## (001) Zn$_{16}$AsSe$_{15}$ surface [Cm, #8]
r²SCAN results
E$_{surf}$: 0.4 J/m2

## (11$\bar{2}$0) Li$_{8}$Pb$_{3}$ surface [R$\bar{3}$m, #166]
r²SCAN results
remark: on (11−20), next to Li and Pb
r2SCAN activation energy for H$_{2}$ dissociation from the gas phase: 0.57 eV
energy of the H$_{2}$ dissociation transition state with the r2SCAN functional: 0.57 eV
E$_{ads}$(dissociated H$_{2}$, adjacent fragments, r2SCAN): -0.13 eV

## KSbS$_{2}$ [C2/c, #15]
r²SCAN, averaged at 300 K, over all directions results
direction-averaged hole mass: 1.02 m₀

## Al$_{5}$Sb$_{3}$Te$_{3}$ [Pmm2, #25]
HSE06 results
calculated min. direct gap: 1.57 eV
calculated E$_{g}$ (with SOC): 1.43 eV

## Ba3Ge2Se7 [P21/c], K on Ba's site
r²SCAN+rVV10, against HSE06's band edges results
min(E$_{T}$ − E$_{V}$, E$_{C}$ − E$_{T}$) for the deepest defect level: 0.50 eV
acceptor ionization energy ΔE$_{A}$ from the valence band edge: 0.50 eV

## Bi$_{3}$TaO$_{7}$ [C222$_{1}$, #20]
HSE06 with spin-orbit coupling where it matters, at 300 K results
electron density-of-states effective mass (HSE06): 2.73 m₀

## (0001) Y$_{7}$In$_{8}$GaTe$_{16}$ surface [R$\bar{3}$m, #166]
r²SCAN results
E$_{surf}$: 0.1 J/m2

## Zr$_{8}$Nb$_{7}$MoC$_{16}$ [P$\bar{1}$, #2]
r²SCAN results
B$_{0}$: 272 GPa

## BaSr3Sn4O12 [Pm]
HSE06 results
calculated VBM–CBM gap: 3.3 eV

## (10$\bar{1}$0) hexagonal close-packed Y surface
r²SCAN results
WF: 3.3 eV
measured: Y (hcp, P63/mmc): work function 3.1 eV (polycrystal)

## orthorhombic CaTiO$_{3}$
r²SCAN results
D$_{calc}$: 4.05 g/cm3
E$_{coh}$ per atom: 6.51 eV atom⁻¹
measured: density 3.98 g/cm³ (perovskite)

## PtAu$_{5}$ [C2/m, #12]
r²SCAN results
B$_{0}$: 169 GPa